DFT results

Within MACE-MPA-0 (machine-learned potential), InGaB2N4 in P1 is found to have a formation energy from the elements of -0.2 eV atom⁻¹. Within r2SCAN, Ni5CoFe2 in Pmmm (remark: doubtful: it includes the strain energy of another functional's geometry) is found to have a formation energy from the elements of -0.1 eV atom⁻¹. Within PBEsol, AlPb2Mn5 in I4/mmm is found to have a formation energy from the elements of 0.4 eV atom⁻¹. Mg4Hg2S5Se in P3m1 was studied in PBEsol, where its formation energy from the elements equals -1.0 eV atom⁻¹. BiSnCa2O6 in R3 was studied in MACE-MPA-0 (machine-learned potential), where its formation energy from the elements equals -2.2 eV atom⁻¹. TiCa2O3F2 in P4/nmm was studied in r2SCAN, where its formation energy from the elements equals -3.7 eV atom⁻¹. Within r2SCAN, Mn4CoNi3 in Fmm2 is found to have a formation energy from the elements of -0.1 eV atom⁻¹. CuNiCo4 in P-6 was studied in PET-OMat-S (machine-learned potential), where its formation energy from the elements equals 0.1 eV atom⁻¹. BiSc3SeS5 in P2_1/m was studied in LDA (remark: doubtful: it includes the strain energy of another functional's geometry), where its formation energy from the elements equals -1.7 eV atom⁻¹. CoRbF3 in P4/mmm was studied in r2SCAN, where its formation energy from the elements equals -2.5 eV atom⁻¹. Zr2LaKO6 in P4/mmm was studied in PBEsol, where its formation energy from the elements equals -3.3 eV atom⁻¹. TaCaO3 in I4/mcm was studied in LDA (remark: doubtful: it includes the strain energy of another functional's geometry), where its formation energy from the elements equals -3.3 eV atom⁻¹. Within r2SCAN, AlGaZnS4 in I-4 is found to have a formation energy from the elements of -1.1 eV atom⁻¹. Within r2SCAN+D3(BJ), stibnite (Sb2S3) (remark: doubtful: it includes the strain energy of another functional's geometry) is found to have a formation energy from the elements of -0.4 eV atom⁻¹. When it is measured, the formation enthalpy is -151.4 kJ/mol, or -0.3138 eV/atom (stibnite, 298.15 K). Ni2Pd in P-3m1 was studied in WC, where its formation energy from the elements equals 0.1 eV atom⁻¹. Ga5NiMoTi in Pmm2 was studied in PET-OMat-S (machine-learned potential), where its formation energy from the elements equals -0.3 eV atom⁻¹. Within r2SCAN+rVV10, TaMo2WTe8 in Imm2 (remark: doubtful: it includes the strain energy of another functional's geometry) is found to have a formation energy from the elements of -0.2 eV atom⁻¹. Within PBEsol, Zr4Mo2C3 in P3m1 is found to have a formation energy from the elements of -0.5 eV atom⁻¹. Within PBEsol, CdPbSe2 in Pmc2_1 is found to have a formation energy from the elements of -0.4 eV atom⁻¹. SnGa2Co3Ge in C2/c (FM ordering) was studied in r2SCAN, where its formation energy from the elements equals 0.0 eV atom⁻¹. Within LDA, Ti2GeN in P6_3/mmc (remark: doubtful: it includes the strain energy of another functional's geometry) is found to have a formation energy from the elements of -1.6 eV atom⁻¹. Within r2SCAN-L, Ir2Ru4Sc3Hf3 in P4/mmm (remark: doubtful: it includes the strain energy of another functional's geometry) is found to have a formation energy from the elements of -0.9 eV atom⁻¹. Y3PS2 in C2/m (C2/m order) was studied in vdW-DF2 (remark: doubtful: it includes the strain energy of another functional's geometry), where its formation energy from the elements equals -2.0 eV atom⁻¹. HfIn2CdO6 in P-6m2 was studied in SevenNet-0 (machine-learned potential), where its formation energy from the elements equals -1.9 eV atom⁻¹.